Computed values

vanadium chromium germanide VCr<sub>2</sub>Ge (P4<sub>2</sub>/mmc) by DFT-r2SCAN => largest atomic magnetic moment 1.81 μB, volume magnetization μ<sub>0M</sub> 0.00 T, unsigned degree of spin polarisation at E<sub>F</sub> 0.0 %, FM stabilisation energy against the most favourable competing order -47 meV per magnetic atom
PdGeSe (Pca2<sub>1</sub>) by DFT-HSE06 => calculated smallest direct gap 0.61 eV
Ni-Zn-Ga compound Ni<sub>2</sub>ZnGa (Fm-3m), NM calculation by DFT-r2SCAN => formation energy from the elements -0.3 eV per atom
Nb-Cu compound Nb<sub>7</sub>Cu<sub>6</sub> (R-3m) by DFT-r2SCAN => calculated E<sub>g</sub> 0.0 eV
Ta-Ni compound TaNi<sub>2</sub> (Fd-3m) by DFT-r2SCAN => bulk modulus B 241 GPa
Hf-Au compound HfAu (P4/nmm) by DFT-PBE => volume per atom 20 Å³ per atom
manganese cobalt silicide Mn<sub>2</sub>Co<sub>2</sub>Si (I4<sub>1</sub>md) by r2SCAN+rVV10 => formation energy from the elements -0.4 eV per atom
CaIn2Te4 (I422) by DFT-HSE06 => calculated smallest direct gap 1.65 eV
hafnium titanium oxide Hf<sub>7</sub>Ti<sub>3</sub>O<sub>20</sub> (P-1) by DFT-HSE06 => calculated smallest direct gap 5.00 eV, crystal density 8.51 g/cm^3, ΔE vs. competing phases 23 meV per atom
yttrium iron rhodium antimonide YFe<sub>2</sub>Rh<sub>3</sub>Sb<sub>3</sub> (Imm2) by DFT-r2SCAN => magnetic moment 0.8 μ_B/atom
rubidium potassium zirconium fluoride RbKZrF<sub>6</sub> (R3) by DFT-r2SCAN => crystal density 2.90 g/cm^3, cohesive energy 5.04 eV per atom
Ti-Rh compound Ti<sub>4</sub>Rh (I4/m) by DFT-PBE => crystal density 6.06 g/cm^3, ΔE vs. competing phases 16 meV per atom, cohesive energy 5.73 eV per atom, density of states at the Fermi level 1.30 per eV per atom
Eu2HIF2 (P3m1) by DFT-r2SCAN => crystal density 6.71 g/cm^3, ΔE vs. competing phases 49 meV per atom, cohesive energy 4.28 eV per atom
strontium manganese hydride SrMn<sub>2</sub>H<sub>6</sub> (P6/mmm) by DFT-r2SCAN => formation energy from the elements -0.3 eV per atom
Te<sub>4</sub>Se<sub>5</sub> (P3m1) by r2SCAN+rVV10 => calculated E<sub>g</sub> 0.1 eV
copper mercury indium iodide CuHgInI<sub>6</sub> (Cc) by r2SCAN+rVV10 => magnetic moment 0.0 μ_B/atom
cesium tin arsenide Cs<sub>2</sub>SnAs<sub>2</sub> (Ibam) by DFT-PBE => calculated smallest direct gap 1.06 eV
Cs-Sr-Pb compound Cs<sub>2</sub>SrPb (Fm-3m) by r2SCAN+rVV10 => volume per atom 50 Å³ per atom
Ca3Co5O10 (Cm) by r2SCAN+U (remark: the magnetic order is undecided) => magnetic moment 0.1 μ_B/atom
Hf-Ga compound Hf<sub>2</sub>Ga (I4/mcm) by DFT-r2SCAN => magnetic moment 0.0 μ_B/atom
Li3CuMn2Te4 (P-42m) by DFT-r2SCAN => largest atomic magnetic moment 4.27 μB, volume magnetization μ<sub>0M</sub> 0.00 T, FM stabilisation energy against the most favourable competing order -89 meV per magnetic atom
lithium zirconium arsenide Li<sub>5</sub>Zr<sub>6</sub>As<sub>8</sub> (R-3m) by DFT-r2SCAN => magnetic moment 0.0 μ_B/atom
Cs2NaGaF6 (R-3m) by DFT-HSE06 => calculated smallest direct gap 8.66 eV
sodium yttrium selenide NaYSe<sub>2</sub> (R-3m) by DFT-r2SCAN => reaction energy for loss of selenium as a solid 3.97 eV per atom, relative mass loss Δm/m<sub>0</sub> for the first Se removal step 29.3 %
cubic MnTlCl<sub>3</sub>, transition: Néel by PBE force theorem, mean field => mean-field Néel temperature from the magnetic force theorem 651 K
Mn<sub>4</sub>Na<sub>4</sub>P<sub>3</sub>N (Cmcm) by DFT-r2SCAN => largest atomic magnetic moment 3.72 μB, volume magnetization μ<sub>0M</sub> 0.00 T, FM stabilisation energy against the most favourable competing order -530.2 meV per magnetic atom
LiInSiTe4 (I-4) by r2SCAN+rVV10 => volume per atom 33 Å³ per atom
lithium magnesium phosphide LiMgP (P6<sub>3</sub>mc) by LAK => magnetic moment 0.0 μ_B/atom
rubidium iron vanadium fluoride Rb<sub>2</sub>FeVF<sub>6</sub> (I4/mmm) by DFT-r2SCAN => crystal density 4.50 g/cm^3, ΔE vs. competing phases 58 meV per atom, cohesive energy 4.50 eV per atom
Be2PN3 (Cmc21) by DFT-r2SCAN => volume per atom 8 Å³ per atom
lutetium copper niobium oxide Lu<sub>2</sub>CuNbO<sub>6</sub> (Pnnm) by DFT-r2SCAN => volume per atom 13 Å³ per atom
RbCoO2 (I-42d) by r2SCAN+rVV10 => crystal density 4.71 g/cm^3, ΔE vs. competing phases 12 meV per atom, cohesive energy 4.35 eV per atom; vs experiment: RbCoO2 (orthorhombic, Pbca): density = 4.46 g/cm³ (powder, directly measured, not X-ray density)